monoclinic P21/c phase of ZrO2 with 6.25% of its cations replaced by La, one adjacent cation plane after another along the c axis of the polar phase, and 1.56% of its O atoms removed for charge neutrality, Zr30La2O63 supercell, zero stress by r2SCAN+rVV10 (remark: not checked against measurements) => mean high-frequency relative permittivity 4.86
monoclinic (P21/c) HfO2 with In on 6.25% of the cation sites and Nb on 6.25% of the cation sites, stress-free, one quasi-random Hf28In2Nb2O64 cell by r2SCAN+rVV10 (remark: not checked against measurements) => mean high-frequency relative permittivity 4.69
tetragonal (P42/nmc) Hf0.5Zr0.5O2 with Fe on 6.25% of the cation sites and compensating vacancies on 1.56% of the O sites, stress-free, one quasi-random Hf15Zr15Fe2O63 cell by DFT (r2SCAN) (remark: not checked against measurements; the cell is held, and may deform if free) => mean high-frequency relative permittivity 4.95
tetragonal (P42/nmc) ZrO2 with Al on 6.25% of the cation sites and compensating vacancies on 1.56% of the O sites, clamped to the polar phase's (001) plane at +1% biaxial strain, in its own lowest orientation, one quasi-random Zr30Al2O63 cell by DFT (LDA) (remark: not checked against measurements; the tetragonal cell is distorted, and is tetragonal only on average) => mean high-frequency relative permittivity 5.33
(Lu, Nb) co-doped monoclinic ZrO2 (P21/c) with 3.12% Lu and 3.12% Nb on the cation sites, relaxed lattice parameters and positions (zero stress), one Zr30LuNbO64 SQS, no configurational averaging by r2SCAN+rVV10 (remark: not checked against measurements) => mean high-frequency relative permittivity 4.92
Al-substituted polar orthorhombic Hf0.75Zr0.25O2 with Al on 12.5% of cation sites and 3.12% of the O sites vacant to compensate it, relaxed lattice parameters and positions (zero stress), one Hf21Zr7Al4O62 SQS, no configurational averaging by hybrid DFT (HSE06) (remark: not checked against measurements) => mean high-frequency relative permittivity 4.26
monoclinic P21/c HfO2 with 6.25% of the cation sites substituted by Mo and 3.12% left vacant for charge compensation, relaxed lattice parameters and positions (zero stress), one Hf29Mo2O64 SQS, no configurational averaging by hybrid DFT (HSE06) (remark: not checked against measurements) => mean high-frequency relative permittivity 4.39
charge-compensated Al/Ce co-doped polar orthorhombic HfO2 (Pca2_1) with Al on 6.25% and Ce on 3.12% of cation sites and vacancies on 1.56% of O sites, relaxed lattice parameters and positions (zero stress), one Hf29Al2CeO63 SQS, no configurational averaging by DFT (LDA) (remark: not checked against measurements) => mean high-frequency relative permittivity 5.18
Lu-doped tetragonal (P42/nmc) Hf0.5Zr0.5O2 with Lu on 18.8% of cation sites and compensating vacancies on 4.69% of O sites, relaxed lattice parameters and positions (zero stress), one Hf13Zr13Lu6O61 SQS, no configurational averaging by r2SCAN+rVV10 (remark: not checked against measurements; nearer to cubic than to tetragonal) => mean high-frequency relative permittivity 4.74
polar Pca2₁ ZrO2 with cation-site fractions of 12.5% Gd and 12.5% Nb, relaxed lattice parameters and positions (zero stress), one Zr24Gd4Nb4O64 SQS, no configurational averaging by DFT (r2SCAN) (remark: not checked against measurements) => mean high-frequency relative permittivity 5.10
polar orthorhombic (Pca21) ZrO2 with Ti on 12.5% of the cation sites, relaxed lattice parameters and positions (zero stress), one Zr28Ti4O64 SQS, no configurational averaging by DFT (PBEsol) (remark: not checked against measurements) => mean high-frequency relative permittivity 5.77
(Al,Si):HfO2, tetragonal P42/nmc, 12.5% Al plus 6.25% Si cation-site substitution with compensating vacancies on 3.12% of O sites, relaxed lattice parameters and positions (zero stress), one Hf26Al4Si2O62 SQS, no configurational averaging by DFT (LDA) (remark: not checked against measurements; the tetragonal cell is distorted, and is tetragonal only on average) => mean high-frequency relative permittivity 4.80
polar orthorhombic (Pca21) HfO2 with Y on 6.25% of the cation sites, Si on 3.12% of the cation sites and compensating vacancies on 1.56% of the O sites, stress-free, one quasi-random Hf29Y2SiO63 cell by r2SCAN+rVV10 (remark: not checked against measurements) => mean high-frequency relative permittivity 4.61
P42/nmc-phase HfO2 (tetragonal), epitaxial constraint: polar phase (001), biaxial strain -1%, orientation chosen by lowest energy for this phase by DFT (r2SCAN) (remark: not checked against measurements) => mean high-frequency relative permittivity 4.75
Hf0.5Zr0.5O2:Y,H (P21/c monoclinic) with 3.12% cation-site Y and 1.56% anion-site H, relaxed lattice parameters and positions (zero stress), one Zr16Hf15YO63H SQS, no configurational averaging by DFT (r2SCAN) (remark: not checked against measurements) => mean high-frequency relative permittivity 4.68
Ba-doped tetragonal (P42/nmc) ZrO2 with Ba on 3.12% of cation sites and compensating vacancies on 1.56% of O sites, in-plane cell vectors of the polar phase's (111) plane scaled by 0% biaxial strain, own orientation of lowest energy, one special quasi-random Zr31BaO63 cell by r2SCAN+rVV10 (remark: not checked against measurements) => mean high-frequency relative permittivity 5.05